Formula & Case & Method & Remark & Result \\
\hline
amorphous ternary oxide containing indium and zinc in a mole ratio of 1 to 2 & Zn atom (bonded to 4 O; 2.28 Å from the defect) at interstitial H (charge -1; as H on metal; nearest metals Zn at 1.6 Å, In at 1.8 Å, Zn at 2.3 Å, Zn at 3.3 Å and In at 3.4 Å) & r2SCAN meta-GGA & such values missed their lab check; a learned potential made the glass; usually not the lowest form at this charge & ⁶⁷Zn quadrupolar coupling constant C_Q -16.8 MHz; EFG asymmetry parameter η 0.27 \\
amorphous In-Zn oxide (In:Zn = 1:3) & Zn atom (bonded to 3 O and 1 H; to 4 O without the defect; 1.84 Å from the defect) at an O vacancy holding one H (charge +1; as H on metal; the missing O was bonded to 2 In and 2 Zn; nearest metals Zn at 1.9 Å, Zn at 2.2 Å, In at 2.4 Å, In at 2.4 Å and Zn at 3.1 Å) & HSE06 on r²SCAN geometries & such values missed their lab check; a learned potential made the glass; the sign means little, as η is near 1 & ⁶⁷Zn quadrupolar coupling constant C_Q 22.4 MHz \\
amorphous Ga-Zn oxide (Ga:Zn = 1:1) & Zn atom (bonded to 4 O; 2.58 Å from the defect) at interstitial H (charge +1; as a hydroxyl; nearest metals Ga at 2.4 Å, Zn at 2.6 Å, Ga at 3.2 Å, Zn at 3.4 Å and Zn at 3.6 Å) & r2SCAN meta-GGA & such values missed their lab check; a learned potential made the glass; includes a lasting rearrangement of the glass & ⁶⁷Zn quadrupolar coupling constant C_Q -12.7 MHz; EFG asymmetry parameter η 0.66 \\
amorphous ternary oxide containing gallium and zinc in a mole ratio of 1 to 2 & Zn atom (bonded to 4 O; 2.45 Å from the defect) at interstitial H (charge -1; as a hydroxyl; nearest metals Zn at 2.4 Å, Zn at 2.4 Å, Zn at 2.4 Å, Zn at 2.7 Å and Ga at 2.9 Å) & HSE06 on r²SCAN geometries & such values missed their lab check; a learned potential made the glass; it may ionize in a larger cell; metals trap two of the electrons, and in HSE06 such forms are almost never as stable as charge +1; includes a lasting rearrangement of the glass & ⁶⁷Zn quadrupolar coupling constant C_Q -27.4 MHz \\